Computed values

| crystal | space group | system | method | remark | result |
|---|---|---|---|---|---|
| OH⁻-induced Si–Si cleavage of Si(SiH₃)F₂-SiH₃ in water (cluster model for Si) | - | 4 added explicit waters, c(etchant) = 1 mol/L, along the associative path | ωB97M-V/C-PCM//B3LYP-D4 | this method missed its lab check | largest free energy barrier at 25 °C measured from the reactants or any preceding minimum 42.2 kJ/mol; per-bond log10 TST rate (rate in s⁻¹) for 1 M etchant at T = 25 °C 5.4 |
| hexagonal aluminum nitride | P6₃mc | substitutional As on the N site at a pure-screw threading dislocation (b = c), b = [0001], u = [0001], lowest-energy core of those found, linear defect density 1/(10.0 Å) | HSE06 on r²SCAN geometries | the same calculation in r2SCAN missed its lab check in Si; the core shifts or is rebuilt, so it depends on the defects' spacing | binding energy to the dislocation (positive = attractive) at a Fermi level 1.8 eV above the VBM 6.34 eV; binding energy to the dislocation (positive = attractive) at a Fermi level 3.94 eV above the VBM 5.27 eV |
| gaseous AlMe3(NCMe) | - | name: (acetonitrile)trimethylaluminium | G0W0@ωB97X-D3(BJ)//ωB97X-D3(BJ) | - | binding energy of occupied level 1 counted down from the HOMO, degenerate levels counted once 9.0 eV |
| theta-Al2O3 | C2/m | interstitial Zn, in the lowest form on its migration path | DFT-r2SCAN | a rival form or path lies close; not checked against measurements | defect relaxation volume for q = 0 17.6 Å3 |